First-principles data

According to DFT-r2SCAN, an isolated sheet of TiSeTe (remark: doubtful) has an electron affinity (EA) of 5.11 eV.

At the DFT-HSE06 level, an isolated sheet of PTeSbSe$_2$ (remark: doubtful: the step to a band edge, which was taken from another method's bands, may not hold here) shows an electron affinity (EA) of 4.63 eV.

At the RPBE level, an isolated sheet of Hf$_3$S$_5$Se shows an electron affinity (EA) of 4.94 eV.

At the DFT-HSE06 level, an isolated sheet of Bi$_3$SbTe$_6$ shows an electron affinity (EA) of 4.22 eV.

According to DFT-PBE, a sheet of GeSb2STe3 (remark: doubtful) has an electron affinity (EA) of 4.48 eV.

According to PBE0@PBE, a sheet of GeS (on the lattice of GeSe) has an electron affinity (EA) of 3.02 eV.

According to PBEsol+SOC, an isolated sheet of SnYSbTe$_4$ (remark: doubtful) has an electron affinity (EA) of 5.52 eV.

At the DFT-PBEsol level, an isolated sheet of SnMgO$_2$ shows an electron affinity (EA) of 2.89 eV.

According to DFT-PBE, a sheet of Ge2SSe (+2% biaxial strain in its plane) has an electron affinity (EA) of 3.42 eV.

At the DFT-PBE level, an isolated sheet of cadmium fluoride shows an electron affinity (EA) of 4.98 eV.

At the DFT-r2SCAN level, a sheet of Bi2GaSbTe6 (on the lattice of Bi2InSbTe6) shows an electron affinity (EA) of 4.46 eV.

According to DFT-PBE, an isolated sheet of ordered Zn$_{0.5}$Hg$_{0.5}$Br$_2$ (both in-plane lattice constants changed by +3.6%) has an electron affinity (EA) of 5.07 eV.

According to WC, an isolated sheet of tin selenide (both in-plane lattice constants changed by -2%) has an electron affinity (EA) of 3.43 eV.

According to PW91, an isolated sheet of SnPtSe$_4$ has an electron affinity (EA) of 4.53 eV.

According to DFT-HSE06, a sheet of GeSe (+1.5% biaxial strain in its plane) has an electron affinity (EA) of 3.34 eV.

According to SCAN, an isolated sheet of thallium iodide has an electron affinity (EA) of 2.47 eV.

According to DFT-PBEsol, an isolated sheet of chromium thiophosphate (both in-plane lattice constants changed by -1%) has an electron affinity (EA) of 4.98 eV.

According to DFT-PBE, an isolated sheet of ordered InCl$_{0.5}$Br$_{0.5}$ (remark: doubtful) has an electron affinity (EA) of 2.62 eV.

At the HSE06@PBE level, an isolated sheet of ordered W$_{0.5}$Mo$_{0.5}$Se$_2$ (both in-plane lattice constants changed by +2.4%) (remark: doubtful: the step to a band edge, which was taken from another method's bands, may not hold here) shows an electron affinity (EA) of 3.55 eV.

At the DFT (LDA) level, an isolated sheet of HfZrSeS$_3$O$_2$ (both in-plane lattice constants changed by -1%) (remark: doubtful) shows an electron affinity (EA) of 4.42 eV.

At the DFT-PBEsol level, an isolated sheet of indium monotelluride shows an electron affinity (EA) of 3.92 eV.

At the DFT-PBEsol level, an isolated sheet of bismuth sulfobromide shows an electron affinity (EA) of 5.05 eV.

At the rev-vdW-DF2 level, an isolated sheet of Sc$_2$PCl$_2$I shows an electron affinity (EA) of 3.91 eV.

According to optB86b-vdW, an isolated sheet of ordered In$_{0.5}$Ga$_{0.5}$S (both in-plane lattice constants changed by -1%) (remark: doubtful) has an electron affinity (EA) of 4.63 eV.